crystal  symmetry  system  theory  remark  result
A15 trichromium silicide  -  In replacing Si (In_Si), 1 in 8  SCAN  doubtful: it includes the strain energy of another functional's geometry  substitution energy E_sub 3.3 eV
NiRu4Y5  #123  (110) facet, 9.5 Å film  r2SCAN  -  surface energy 1.7 J/m^2
Hf4Se10Zr  #12  2D sheet, 2 layers  rVV10  -  calculated direct gap Eg,dir 0.961 eV
Ir4Rh3  #139  -  vdW-DF2  -  electronic density of states near the Fermi level (within about 0.2 eV) 1.031 states/eV per atom
AuNiTi2  #99  (110) facet, 4.5 Å film  r2SCAN  -  electronic density of states near the Fermi level (within about 0.2 eV) 0.804 states/eV per atom
As2PtRb4  #166  (11-20) facet, 5.8 Å film  MS-B86bl  -  electronic density of states near the Fermi level (within about 0.2 eV) 1.114 states/eV per atom
Br6CuRu  #12  2D sheet, 1 layer  LDA  -  electronic density of states near the Fermi level (within about 0.2 eV) 0.922 states/eV per atom; spin polarisation near the Fermi level -22.35 %; highest spin moment of any atom 1.002 Bohr magnetons
Cd2MgS6Zn3  #8  neutral F interstitial defect (F_i), 36-atom cell, from the pure elements  SOGGA  doubtful: it includes the strain energy of another functional's geometry  energy of formation -2.1 eV
As4BeSn2Zn  #82  Pb replacing Sn (Pb_Sn) (site 1 of 2), 1 in 10  r2SCAN+rVV10  -  calculated largest energy gap near the Fermi level 0.644 eV; calculated HOMO-LUMO energy gap ΔEHL 0.644 eV
YWB4  Pbam  -  MACE-MPA-0 (machine-learned potential)  -  volume per atom 11 A^3/atom
Li2ScMnS4  P2/m  neutral Li-on-Mn antisite, 32-atom cell, from the pure elements  r2SCAN+rVV10  doubtful: it includes the strain energy of another functional's geometry  energy of formation 0.2 eV
CsZnBr3  C2/m  (110) surface, 7.7 Å film  HSE06  -  calculated direct gap Eg,dir 5.221 eV